Q: What does r2SCAN meta-GGA give for a pair made of a Ta atom occupying a Hf lattice site and a Ba atom occupying a Hf lattice site in monoclinic hafnia (total magnetic moment 0 μB for q = -1 and 1 μB for q = -2) (remark: such values missed their lab check)?
A: The Franck–Condon relaxation energy in charge state -1 after a vertical transition from charge state -2 is 0.86 eV, the S (q = -1, from the q = -2 geometry) is 22, the effective vibrational quantum ħΩ at charge -1 along the generalized coordinate Q between charge states -1 and -2 is 31 meV and the effective vibrational quantum ħΩ at charge -2 along the generalized coordinate Q between charge states -1 and -2 is 29 meV.

Task: estimate the DD-r2SCAN result for a Be atom occupying an Al lattice site in α-aluminum oxide (total magnetic moment 3 μB for q = +2 and 2 μB for q = +1) (remark: the spin is unsure; such values missed their lab check).
Answer: Franck–Condon relaxation energy in charge state +2 after a vertical transition from charge state +1 1.53 eV, S (q = +2, from the q = +1 geometry) 23, effective vibrational quantum ħΩ at charge +2 along the generalized coordinate Q between charge states +2 and +1 60 meV, Franck–Condon relaxation energy in charge state +1 after a vertical transition from charge state +2 1.53 eV, S (q = +1, from the q = +2 geometry) 21 and effective vibrational quantum ħΩ at charge +1 along the generalized coordinate Q between charge states +2 and +1 63 meV

Q: What does r2SCAN with HSE06 band edges give for a substitutional Nb impurity in diamond cubic silicon (Fd$\bar{3}$m, no. 227)?
A: The Franck-Condon shift d$_{FC}$ for capture of a hole by a center of charge -1 is 0.08 eV, the mean phonon energy ħω for hole capture at q = -1 is 36 meV, the S (Huang–Rhys, lower bound) for h⁺ capture at q = -1 is 2.3, the classical hole capture barrier (q = -1) is 1.16 eV and the 300 K emission peak width (FWHM) for capture of a VBM hole by the -1 charge state is 0.17 eV.

Task: estimate the r2SCAN meta-GGA result for a Mn atom occupying a Zr lattice site in baddeleyite (zirconium dioxide) (total magnetic moment 1 μB for q = +2 and 2 μB for q = +1) (remark: the spin is unsure; may be a broken-symmetry spin state; one charge would lose its carrier to a band; from an extrapolated curve; such values missed their lab check).
Answer: Franck–Condon relaxation energy in charge state +2 after a vertical transition from charge state +1 0.62 eV and S (q = +2, from the q = +1 geometry) 15

Task: estimate the DD-r2SCAN result for Bi on Y's site in cubic Y2O3 (Ia-3) (on the Y site with 6 O neighbours at a mean 2.28 Å, net spin 0 μB at charge -2 and 1 μB at charge -3, in a metastable form at charge -3) (remark: one charge is never the lowest (negative U); such values missed their lab check).
Answer: Franck–Condon relaxation energy in charge state -2 after a vertical transition from charge state -3 1.63 eV, S (q = -2, from the q = -3 geometry) 64, effective vibrational quantum ħΩ at charge -2 along the generalized coordinate Q between charge states -2 and -3 22 meV and effective vibrational quantum ħΩ at charge -3 along the generalized coordinate Q between charge states -2 and -3 20 meV

Q: What does DD-r2SCAN give for a pair made of a native Ga interstitial and a P atom occupying a N lattice site in hexagonal gallium(III) nitride (total magnetic moment 0 μB for q = +3 and 1 μB for q = +2, metastable configuration at q = +3) (remark: one charge is never the lowest (negative U); such values missed their lab check)?
A: The Franck–Condon relaxation energy in charge state +3 after a vertical transition from charge state +2 is 0.91 eV, the S (q = +3, from the q = +2 geometry) is 37, the effective vibrational quantum ħΩ at charge +3 along the generalized coordinate Q between charge states +3 and +2 is 22 meV, the Franck–Condon relaxation energy in charge state +2 after a vertical transition from charge state +3 is 0.75 eV, the S (q = +2, from the q = +3 geometry) is 35 and the effective vibrational quantum ħΩ at charge +2 along the generalized coordinate Q between charge states +3 and +2 is 18 meV.

Task: estimate the r2SCAN meta-GGA result for a Co atom occupying a B lattice site in boron nitride (BN) (F$\bar{4}$3m, no. 216) (total magnetic moment 1 μB for q = +1 and 2 μB for q = 0) (remark: such values missed their lab check).
Answer: Franck–Condon relaxation energy in charge state +1 after a vertical transition from charge state 0 0.44 eV, S (q = +1, from the q = 0 geometry) 5.7, effective vibrational quantum ħΩ at charge +1 along the generalized coordinate Q between charge states +1 and 0 60 meV, Franck–Condon relaxation energy in charge state 0 after a vertical transition from charge state +1 0.45 eV, S (q = 0, from the q = +1 geometry) 5.6 and effective vibrational quantum ħΩ at charge 0 along the generalized coordinate Q between charge states +1 and 0 65 meV

Q: What does HISS give for a pair made of an In vacancy and a Mo atom occupying an In lattice site in bixbyite indium(III) oxide (Ia$\bar{3}$, no. 206) (In sites: CN = 6 to O, d$_{avg}$ = 2.19 Å, and CN = 6 to O, d$_{avg}$ = 2.19 Å, M = 1 μB (q = +3), 0 μB (q = +2)) (remark: one charge is never the lowest (negative U); a lower electronic state was found; such values missed their lab check)?
A: The Franck–Condon relaxation energy in charge state +3 after a vertical transition from charge state +2 is 1.60 eV, the S (q = +3, from the q = +2 geometry) is 46, the effective vibrational quantum ħΩ at charge +3 along the generalized coordinate Q between charge states +3 and +2 is 33 meV, the Franck–Condon relaxation energy in charge state +2 after a vertical transition from charge state +3 is 1.59 eV, the S (q = +2, from the q = +3 geometry) is 47 and the effective vibrational quantum ħΩ at charge +2 along the generalized coordinate Q between charge states +3 and +2 is 31 meV.

Task: estimate the HSE06 hybrid DFT result for a pair made of the H interstitial and a Si-on-N antisite defect in β-silicon nitride (P6$_3$/m, no. 176) (N site surrounded by 3 Si atoms averaging 1.73 Å away, m$_{tot}$(q = +2) = 0 μB, m$_{tot}$(q = +1) = 1 μB, q = +1 not in its ground-state configuration) (remark: one charge is never the lowest (negative U); the pair isn't bound at some charges; such values missed their lab check).
Answer: Franck–Condon relaxation energy in charge state +2 after a vertical transition from charge state +1 1.46 eV, S (q = +2, from the q = +1 geometry) 20, effective vibrational quantum ħΩ at charge +2 along the generalized coordinate Q between charge states +2 and +1 68 meV, Franck–Condon relaxation energy in charge state +1 after a vertical transition from charge state +2 1.01 eV, S (q = +1, from the q = +2 geometry) 22 and effective vibrational quantum ħΩ at charge +1 along the generalized coordinate Q between charge states +2 and +1 39 meV

Q: What does r2SCAN with HSE06 band edges give for a substitutional K impurity in diamond-cubic germanium (remark: an unsure finite-size correction; a charge may not be stable; not converged with the cell's size; unreliable, as a larger cell changes the relaxation energy greatly; this method missed its lab check on levels)?
A: The Franck-Condon shift d$_{FC}$ for capture of a hole by a center of charge -2 is 0.18 eV.

Task: estimate the HISS result for a Sb atom occupying a Hf lattice site in HZO (HfZrO$_4$) (Pc, no. 7) (total magnetic moment 1 μB for q = 0 and 0 μB for q = -1) (remark: one charge is never the lowest (negative U); such values missed their lab check).
Answer: Franck–Condon relaxation energy in charge state 0 after a vertical transition from charge state -1 1.28 eV, S (q = 0, from the q = -1 geometry) 27, effective vibrational quantum ħΩ at charge 0 along the generalized coordinate Q between charge states 0 and -1 42 meV, Franck–Condon relaxation energy in charge state -1 after a vertical transition from charge state 0 1.35 eV, S (q = -1, from the q = 0 geometry) 31 and effective vibrational quantum ħΩ at charge -1 along the generalized coordinate Q between charge states 0 and -1 39 meV

Q: What does DD-r2SCAN give for a pair made of the Na interstitial and a Ge atom occupying a Si lattice site in quartz (silicon dioxide) (P3$_2$21, no. 154) (total magnetic moment 0 μB for q = +1 and 1 μB for q = 0, metastable configuration at q = 0) (remark: one charge is never the lowest (negative U); from an extrapolated curve; such values missed their lab check)?
A: The Franck–Condon relaxation energy in charge state 0 after a vertical transition from charge state +1 is 2.86 eV and the S (q = 0, from the q = +1 geometry) is 86.

Task: estimate the r2SCAN meta-GGA result for an Y atom occupying a Si lattice site in 4H-silicon carbide (Si_k site, net magnetic moment 0 μB when the charge is +1 and 1 μB when it is 0) (remark: the spin is unsure; may be a broken-symmetry spin state; one charge would lose its carrier to a band; such values missed their lab check).
Answer: Franck–Condon relaxation energy in charge state +1 after a vertical transition from charge state 0 0.22 eV, S (q = +1, from the q = 0 geometry) 5.0, effective vibrational quantum ħΩ at charge +1 along the generalized coordinate Q between charge states +1 and 0 31 meV, Franck–Condon relaxation energy in charge state 0 after a vertical transition from charge state +1 0.27 eV, S (q = 0, from the q = +1 geometry) 6.4 and effective vibrational quantum ħΩ at charge 0 along the generalized coordinate Q between charge states +1 and 0 31 meV

Task: estimate the HISS result for a Re atom occupying a Mg lattice site in rock-salt magnesia (total magnetic moment 3 μB for q = +2 and 2 μB for q = +1) (remark: such values missed their lab check).
Answer: Franck–Condon relaxation energy in charge state +2 after a vertical transition from charge state +1 1.29 eV, S (q = +2, from the q = +1 geometry) 15, effective vibrational quantum ħΩ at charge +2 along the generalized coordinate Q between charge states +2 and +1 81 meV, Franck–Condon relaxation energy in charge state +1 after a vertical transition from charge state +2 1.28 eV, S (q = +1, from the q = +2 geometry) 16 and effective vibrational quantum ħΩ at charge +1 along the generalized coordinate Q between charge states +2 and +1 79 meV

Q: What does HSE06 hybrid DFT give for a Ta atom occupying an In lattice site in ZB indium(III) phosphide (total magnetic moment 1 μB for q = +1 and 2 μB for q = 0) (remark: such values missed their lab check)?
A: The Franck–Condon relaxation energy in charge state +1 after a vertical transition from charge state 0 is 0.12 eV, the S (q = +1, from the q = 0 geometry) is 5.4, the effective vibrational quantum ħΩ at charge +1 along the generalized coordinate Q between charge states +1 and 0 is 20 meV, the Franck–Condon relaxation energy in charge state 0 after a vertical transition from charge state +1 is 0.12 eV, the S (q = 0, from the q = +1 geometry) is 5.3 and the effective vibrational quantum ħΩ at charge 0 along the generalized coordinate Q between charge states +1 and 0 is 21 meV.

Q: What does DD-r2SCAN give for P on O's site in beta-Ga2O3 (C2/m) (on the O site with 4 Ga neighbours at a mean 2.01 Å, and after taking an electron on the O site with 3 Ga neighbours at a mean 1.87 Å, net spin 0 μB at charge +7 and 1 μB at charge +6) (remark: it has rearranged away from the named sites; the same atoms are lower as another defect; one charge is never the lowest (negative U); an unsure charge correction; from an extrapolated curve; such values missed their lab check)?
A: The Franck–Condon relaxation energy in charge state +6 after a vertical transition from charge state +7 is 2.79 eV.

Q: What does DD-r2SCAN give for a Sb atom occupying a Ga lattice site in cubic gallium(III) phosphide (total magnetic moment 0 μB for q = 0 and 1 μB for q = -1) (remark: such values missed their lab check)?
A: The Franck–Condon relaxation energy in charge state 0 after a vertical transition from charge state -1 is 0.31 eV, the S (q = 0, from the q = -1 geometry) is 20, the effective vibrational quantum ħΩ at charge 0 along the generalized coordinate Q between charge states 0 and -1 is 15 meV, the effective vibrational quantum ħΩ at charge -1 along the generalized coordinate Q between charge states 0 and -1 is 10 meV and the 0 K emission peak width (FWHM) for capture of a VBM hole by the -1 charge state is 0.11 eV.

Task: estimate the HISS result for a pair made of a N vacancy and a B atom occupying an Al lattice site in w-aluminum nitride (total magnetic moment 1 μB for q = +2 and 0 μB for q = +1) (remark: such values missed their lab check).
Answer: Franck–Condon relaxation energy in charge state +2 after a vertical transition from charge state +1 1.22 eV, S (q = +2, from the q = +1 geometry) 31, effective vibrational quantum ħΩ at charge +2 along the generalized coordinate Q between charge states +2 and +1 34 meV, Franck–Condon relaxation energy in charge state +1 after a vertical transition from charge state +2 1.29 eV, S (q = +1, from the q = +2 geometry) 27 and effective vibrational quantum ħΩ at charge +1 along the generalized coordinate Q between charge states +2 and +1 43 meV

Task: estimate the HSE06 hybrid DFT result for a pair made of the F interstitial and an Al atom occupying a Ga lattice site in IGZO (InGaZnO$_4$) (P2/m, no. 10) (ordered-cation model, N↑ − N↓ equivalent to 2 μB at q = +1 and 1 μB at q = 0) (remark: the same atoms are lower as another defect; from an extrapolated curve; such values missed their lab check).
Answer: Franck–Condon relaxation energy in charge state +1 after a vertical transition from charge state 0 1.18 eV and S (q = +1, from the q = 0 geometry) 43